- Ga3Al2As4Sb (R3m), -0.8% biaxial strain in the (0001) plane: PET-MAD-S 1.6 (machine-learned potential) energy relative to the unstrained cell 1.380 meV/atom, mean in-plane stress, positive in tension -1.146 GPa
- NaBa3BiO6 (R-3c), -2% uniaxial strain along [1-100]: MACE-MPA-0 (machine-learned potential) energy relative to the unstrained cell 1.949 meV/atom, uniaxial stress, positive in tension -1.725 GPa
- RuCoAl$_2$ (I4/mmm, No. 139), +2% uniaxial strain along [100]: PW91 energy relative to the unstrained cell 4.415 meV/atom, uniaxial stress, positive in tension 5.551 GPa
- BST 50/50 (BaSrTi$_2$O$_6$) (I4mm, No. 107), -2.4% biaxial strain in the (001) plane: DFT (PBEsol) energy relative to the unstrained cell 14.92 meV/atom, mean in-plane stress, positive in tension -7.828 GPa
- trizinc tellurate (Zn$_3$TeO$_6$) (R3, No. 146), -2.4% biaxial strain in the (0001) plane: DFT (PBEsol) (remark: doubtful) energy relative to the unstrained cell 13.98 meV/atom
- cassiterite (stannic oxide), +2% biaxial strain in the (001) plane: MACE-MPA-0 (machine-learned potential) energy relative to the unstrained cell 7.907 meV/atom, mean in-plane stress, positive in tension 4.912 GPa
- CuPt-ordered InGaSb$_2$, +2.4% biaxial strain in the (0001) plane, other dimensions held: PET-OMat-S (machine-learned potential) energy relative to the unstrained cell 10.66 meV/atom, mean in-plane stress, positive in tension 2.020 GPa
- Pb2ZrTiO6 (Pmm2), +1.6% biaxial strain in the (001) plane, other dimensions held: DFT (PBEsol) energy relative to the unstrained cell 5.991 meV/atom, mean in-plane stress, positive in tension 4.692 GPa